First-principles data

a (101)-oriented BaPr2MnS5 surface (space group I4/mcm) (half a layer of S termination above S and Pr, from the bulk band edges) was studied in HSE06 (remark: 4f levels left out), where its conduction band minimum below the vacuum level equals 3.89 eV.
Within r²SCAN+rVV10, a (130)-oriented BaLaAgSe2S surface (space group Cmcm) (Ag termination above BaS, from the bulk band edges) is found to have a conduction band minimum below the vacuum level of 2.72 eV.
The (001) surface of LaCuOTe (space group P4/nmm) (ending in half a plane of Cu over Te, from the bulk band edges) was studied in r²SCAN, where its conduction band minimum below the vacuum level equals 3.41 eV.
a (110)-oriented Sc2TiO5 surface (space group Cmc21) (2 O termination above O, from the bulk band edges) was studied in HSE06, where its conduction band minimum below the vacuum level equals 2.41 eV.
Within HSE06, a (11-20)-oriented KZnAs surface (space group P63/mmc) (half a layer of KZnAs termination above KZnAs, from the bulk band edges) is found to have a conduction band minimum below the vacuum level of 2.70 eV.
a (110)-oriented ordered MgSn0.5Ge0.5P2 surface (space group I-4) (MgGeP2 termination above P, from the bulk band edges) was studied in r²SCAN, where its conduction band minimum below the vacuum level equals 3.79 eV.
Within r²SCAN, a (311)-oriented thiospinel CuFeCr4S8 surface (S (out of 3 S) termination above Cr, 3 S, S and Cu, from the bulk band edges) is found to have a conduction band minimum below the vacuum level of 5.57 eV.
a (10-2)-oriented La3BiO3 surface (space group C2/m) (2 O termination above O, from the bulk band edges) was studied in r²SCAN, where its conduction band minimum below the vacuum level equals 2.16 eV.
Within r²SCAN+U, a (11-1)-oriented CaWF5 surface (space group C2/c) (half a layer of W termination above 2 F, from the bulk band edges) is found to have a conduction band minimum below the vacuum level of 2.20 eV.
Within HSE06, a (010)-oriented ZnBeSe2 surface (space group Pmc21) (Se termination above Be, from the bulk band edges) is found to have a conduction band minimum below the vacuum level of 2.87 eV.
a (001)-oriented Ba4B2ON4 surface (space group Cmce) (Ba termination above 2 N, from the bulk band edges) was studied in HSE06, where its conduction band minimum below the vacuum level equals -0.04 eV.
Within r²SCAN+rVV10, a (512)-oriented Ba3SrCa2Te6 surface (space group C2/m) (BaSrTe2 (out of Ba3SrCa2Te6) termination above Ba2SrCaTe4 (out of Ba3SrCa2Te6) and Ba3SrCa2Te6, from the bulk band edges) is found to have a conduction band minimum below the vacuum level of 2.64 eV.
Within HSE06, a (10-17)-oriented GeAs2Se4 surface (space group R-3m) (Se termination above GeAs2Se2, from the bulk band edges) is found to have a conduction band minimum below the vacuum level of 4.12 eV.
a (01-18)-oriented CuPt-ordered Ga0.5Al0.5As surface (space group R3m) (GaAlAs2 termination above GaAlAs2, from the bulk band edges) was studied in r²SCAN, where its conduction band minimum below the vacuum level equals 3.98 eV.
Within r²SCAN, the (10-1) surface of CsYMo2O8 (space group P2/c) (ending in half a plane of O over O, from the bulk band edges) is found to have a conduction band minimum below the vacuum level of 3.78 eV.
a (010)-oriented Cs2Ge2Se5 surface (space group C2/c) (Se termination above 2 Se, from the bulk band edges) was studied in r²SCAN+rVV10, where its conduction band minimum below the vacuum level equals 3.02 eV.